First-principles data

formula; space group; system; theory; remark; energy of substitution [eV]
triclinic Ba2Al3; P-1; point defect Hg_Al (site 1 of 2), 1 of 18 replaced; r2SCAN+SOC; doubtful: it includes the strain energy of another functional's geometry; -0.58
cubic NH4At; P-43m; point defect P_N, 1 of 8 replaced; DFT-PBEsol; -; 2.34
orthorhombic In2Al2NP3; Pmm2; point defect C_P (site 1 of 2), 1 of 12 replaced; hybrid DFT (HSE06); doubtful: it includes the strain energy of another functional's geometry; 2.88
Fr2CdSe2; Ibam; Ga substituting for Cd, 1 in 6; r2SCAN+D4; doubtful: it includes the strain energy of another functional's geometry; 1.13
Sc3GaO; P63/mmc; Sn substituting for Ga, 1 in 6; OFR2; doubtful: it includes the strain energy of another functional's geometry; -0.34
monoclinic TiAl5; C2/m; point defect Ga_Al (site 1 of 3), 1 of 30 replaced; PET-MAD-S 1.6 (machine-learned potential); -; 0.13
monoclinic Zn2SSe; Pm; point defect Sb_S (site 1 of 3), 1 of 6 replaced; SevenNet-0 (machine-learned potential); -; 2.12
monoclinic Mg3HfIn4; C2/m; point defect Zn_Mg (next to 4 Hf and 8 In), 1 of 12 replaced; DFT-PBEsol; -; 0.12
orthorhombic Pd2Al; Pnma; point defect Li_Al, 1 of 8 replaced; DFT-PBEsol; -; 1.36
rhombohedral Ba2PtPdGa6; R-3m; point defect Hg_Ga, 1 of 18 replaced; r2SCAN+rVV10+SOC; doubtful: it includes the strain energy of another functional's geometry; 0.28
rhombohedral Rh3Sn4; R-3m; point defect Cu_Rh (next to 2 Rh and 6 Sn), 1 of 12 replaced; OFR2; doubtful: it includes the strain energy of another functional's geometry; 0.54
monoclinic CdInGaO4; Cm; point defect N_O (next to 2 Cd, 1 Ga and 1 In), 1 of 16 replaced; hybrid DFT (HSE06); doubtful: it includes the strain energy of another functional's geometry; 4.70
rhombohedral BaAuZnIn; R3m; point defect Cd_In, 1 of 8 replaced; r2SCAN+SOC; doubtful: it includes the strain energy of another functional's geometry; 0.23
monoclinic In5Ga2P4As3; Cm; point defect Si_P (site 3 of 4), 1 of 12 replaced; hybrid DFT (HSE06); -; 2.06
6R-TaSe2; R3m; Cd substituting for Ta (site 1 of 2), 1 in 8; SCAN+rVV10; doubtful: it includes the strain energy of another functional's geometry; 2.32
B2 ScPd; -; point defect In_Pd, 1 of 16 replaced; r2SCAN+SOC; -; 1.01
tetragonal Ti2CoPd; P4/mmm; point defect Hf_Ti, 1 of 16 replaced; DFT-PBEsol; -; 0.09
tetragonal CdZnO2; P-4m2; point defect Hg_Zn, 1 of 8 replaced; PET-OMat-S (machine-learned potential); -; 2.60
Sn2OF5; C2/m; S substituting for O, 1 in 4; AM05; doubtful: it includes the strain energy of another functional's geometry; 2.57
Ni5Al3; Cmmm; Fe substituting for Al (next to 4 Al and 8 Ni), 1 in 12; PET-OMat-S (machine-learned potential); -; 1.53
InSb-IV; Cmcm; point defect Nb_In (site 1 of 2), 1 of 12 replaced; DFT (r2SCAN); doubtful: a missing or small moment may come from starting with too little spin, or none; 1.64
monoclinic SrP3; C2/m; point defect Sn_P (site 2 of 4), 1 of 24 replaced; MACE-MPA-0+D3(BJ) (machine-learned potential); -; 0.53
ZrNbRuC; P-6m2; Ti substituting for Nb, 1 in 8; DFT (r2SCAN); -; -0.49
hexagonal Pt2B; P63/mmc; point defect Sb_Pt, 1 of 16 replaced; hybrid DFT (HSE06); doubtful: it includes the strain energy of another functional's geometry; 0.41
trigonal TaPtSSe3; P3m1; point defect Sb_Se (site 3 of 3), 1 of 12 replaced; r2SCAN+D3(BJ); -; 0.90
orthorhombic Nb8AsP7; Amm2; point defect C_P (site 3 of 5), 1 of 14 replaced; DFT-PBEsol; -; 2.63
orthorhombic Nb2Ir2GaBi; Fdd2; point defect Fe_Ir, 1 of 8 replaced; DFT (r2SCAN); -; 2.00
monoclinic Ba4GeTeI2; P2/m; point defect Si_Ge, 1 of 4 replaced; hybrid DFT (HSE06); doubtful: it includes the strain energy of another functional's geometry; 0.55
trirutile ZnTa2O6; -; point defect Ge_Zn, 1 of 4 replaced; hybrid DFT (HSE06); -; 2.17
hexagonal Pt3In2; P63/mmc; point defect Fe_In (site 3 of 3), 1 of 16 replaced; r2SCAN+rVV10; doubtful: it includes the strain energy of another functional's geometry; 1.47
cubic SiN2; Pa-3; point defect Co_Si, 1 of 16 replaced; SevenNet-l3i5 (machine-learned potential); -; 3.30
rhombohedral NiB4; R-3m; point defect P_B (7-fold site), 1 of 52 replaced; AM05; doubtful: it includes the strain energy of another functional's geometry; 1.68